Calculated properties

intermetallic La4NiGa (C2/c, No. 15) / r2SCAN / n(La 5d) per atom summed over filled states: 2.3 / E_F-referenced center of mass of the occupied La 5d partial DOS: -1.35 eV / n(La 4f) per atom summed over filled states: 0.1 / E_F-referenced center of mass of the occupied La 4f partial DOS: -1.13 eV / n(Ni 3d) per atom summed over filled states: 8.8 / E_F-referenced center of mass of the occupied Ni 3d partial DOS: -2.16 eV
C14H10CuN2O11Sr (P-1, No. 2) / r2SCAN+rVV10 / n(Cu 3d) per atom summed over filled states: 9.2 / DOS-weighted average of E − E_VBM over occupied Cu 3d states: -1.82 eV / n(C 2p) per atom summed over filled states: 2.3 / DOS-weighted average of E − E_VBM over occupied C 2p states: -5.34 eV / n(O 2p) per atom summed over filled states: 4.8 / DOS-weighted average of E − E_VBM over occupied O 2p states: -3.40 eV
Zr2Co (Immm) / r2SCAN / n(Zr 4d) per atom summed over filled states: 3.1 / E_F-referenced center of mass of the occupied Zr 4d partial DOS: -1.86 eV / n(Co 3d) per atom summed over filled states: 7.9 / E_F-referenced center of mass of the occupied Co 3d partial DOS: -2.03 eV
lithium actinium platinum oxide (LiAc2PtO6) (P2_1/c, No. 14) / r2SCAN / n(Pt 5d) per atom summed over filled states: 7.3 / E_F-referenced center of mass of the occupied Pt 5d partial DOS: -4.55 eV / n(Ac 6d) per atom summed over filled states: 1.0 / E_F-referenced center of mass of the occupied Ac 6d partial DOS: -3.10 eV / n(Ac 5f) per atom summed over filled states: 0.4 / E_F-referenced center of mass of the occupied Ac 5f partial DOS: -2.85 eV
Ca2MgNi2 (C2/c) / r2SCAN / n(Ni 3d) per atom summed over filled states: 9.1 / E_F-referenced center of mass of the occupied Ni 3d partial DOS: -1.48 eV
intermetallic NdPdTl (P-62m, No. 189) / r2SCAN / n(Tl 6p) per atom summed over filled states: 2.1 / E_F-referenced center of mass of the occupied Tl 6p partial DOS: -2.07 eV
ScTi2In (Ama2) / r2SCAN / n(In 5p) per atom summed over filled states: 2.9 / E_F-referenced center of mass of the occupied In 5p partial DOS: -2.13 eV
GeRhTe (P2_1, No. 4) / r2SCAN / n(Rh 4d) per atom summed over filled states: 8.3 / DOS-weighted average of E − E_VBM over occupied Rh 4d states: -2.91 eV / n(Ge 4s) per atom summed over filled states: 1.6 / DOS-weighted average of E − E_VBM over occupied Ge 4s states: -8.20 eV / n(Ge 4p) per atom summed over filled states: 2.5 / DOS-weighted average of E − E_VBM over occupied Ge 4p states: -3.00 eV